compound  space group  case  functional  result
KSnH  Ama2  (100) surface, 9.3 Å film  TASK  electron affinity 2.30 eV
orthorhombic Y3Sc2InN6 (yttrium scandium indium nitride)  Cmmm  -  GGA-PBEsol  energy of formation -1.51 eV/atom
monoclinic BaSr2CaTe4 (barium strontium calcium telluride)  P2/m  Sb at the Te position (SbTe) (next to 1 Ba, 2 Ca and 3 Sr), substitution level 1/16  r²SCAN  net spin moment of the cell 1 μB; largest spin moment on one atom 0.531 μB
tetragonal In3AlRu4La2B2  I4mm  -  GGA-PBEsol  density of states within about 0.4 eV of the Fermi level 0.424 states/eV per atom; energy of mixing from LaRu2Al2B and LaRu2In2B in the P4/mmm structure -1.541 meV/atom
RbZnP  P-6m2  -  r²SCAN  energy of formation -0.55 eV/atom
CoPt3Ni2  C2/m  neutral Ni vacancy (site 3 of 3), 36-atom cell  r²SCAN  largest spin moment on one atom 2.224 μB
FeNiSe4  C2/m  sheet, 2 layers  r²SCAN  work function 5.26 eV
tetragonal ScTiCu4Al2 intermetallic  I4_1/amd  (110)-oriented surface, 4.3 Å slab  r²SCAN  work function 4.05 eV
monoclinic TeSe2  C2  free-standing 2D crystal, thickness of 5 layers  HISS  electron affinity 3.73 eV
hexagonal Zr2Cr3Si (zirconium chromium silicide)  P6_3/mmc  neutral vacancy on the Zr sublattice (VZr), 36-atom cell, chemical potentials of the pure elements  GGA-PBEsol  defect formation energy 3.88 eV
rhombohedral Mg8ScPt6 intermetallic  R-3  (0001)-oriented surface, 10.8 Å slab  PET-OMAD-S (machine-learned potential)  surface energy 0.89 J/m2
In4Sn3O12  P1  Hg substituting for In (site 3 of 4), 1 in 8  HSE06  substitution energy 4.94 eV